DFT results

Ta3SBr4Cl3 (P3m1) by r2SCAN+rVV10 => avg. Bader vol. (Ta) 13.5 Å³, avg. Bader vol. (S) 24.6 Å³, avg. Bader vol. (Br) 29.9 Å³, avg. Bader vol. (Cl) 25.7 Å³
hafnium selenide (Hf2Se3) (C2/c) by r²SCAN => avg. Bader vol. (Hf) 13.9 Å³, avg. Bader vol. (Se) 28.0 Å³
intermetallic Sc5Mg (P4/mmm) by r²SCAN => avg. Bader vol. (Sc) 22.5 Å³, avg. Bader vol. (Mg) 28.1 Å³
Sr6MgZn (I4/mmm) by r²SCAN => avg. Bader vol. (Sr) 41.1 Å³, avg. Bader vol. (Mg) 57.6 Å³, avg. Bader vol. (Zn) 51.5 Å³
BaPdPtSn2 (P4/nmm) by r²SCAN => avg. Bader vol. (Ba) 25.7 Å³, avg. Bader vol. (Pd) 23.1 Å³, avg. Bader vol. (Pt) 28.1 Å³, avg. Bader vol. (Sn) 22.4 Å³
intermetallic V3WIr4 (Pmmm) by r²SCAN => avg. Bader vol. (V) 9.2 Å³, avg. Bader vol. (W) 13.3 Å³, avg. Bader vol. (Ir) 17.8 Å³
C15H12ClN3O4 (Cc) by r2SCAN+rVV10 => avg. Bader vol. (C) 9.5 Å³, avg. Bader vol. (H) 5.7 Å³, avg. Bader vol. (O) 16.1 Å³, avg. Bader vol. (N) 11.5 Å³, avg. Bader vol. (Cl) 28.8 Å³
C20H22N2O10S2Zn (C2/m) by r2SCAN+rVV10 => avg. Bader vol. (N) 13.0 Å³, avg. Bader vol. (H) 4.7 Å³, avg. Bader vol. (Zn) 9.0 Å³, avg. Bader vol. (C) 10.2 Å³, avg. Bader vol. (O) 17.8 Å³, avg. Bader vol. (S) 5.0 Å³
strontium calcium magnesium fluoride (SrCaMgF6) (P-31c) by r²SCAN => avg. Bader vol. (Sr) 17.8 Å³, avg. Bader vol. (Ca) 11.8 Å³, avg. Bader vol. (Mg) 4.5 Å³, avg. Bader vol. (F) 17.0 Å³
zinc indium sulfide (ZnIn2S4) (P6_3mc) by r2SCAN+rVV10 => avg. Bader vol. (Zn) 13.4 Å³, avg. Bader vol. (In) 16.9 Å³, avg. Bader vol. (S) 28.0 Å³
intermetallic Ti4WRu5 (P4/mmm) by r²SCAN => avg. Bader vol. (Ti) 9.0 Å³, avg. Bader vol. (W) 15.1 Å³, avg. Bader vol. (Ru) 18.7 Å³
intermetallic Ta3VMo2 (P4/mmm) by r²SCAN => avg. Bader vol. (Ta) 16.7 Å³, avg. Bader vol. (V) 13.2 Å³, avg. Bader vol. (Mo) 17.9 Å³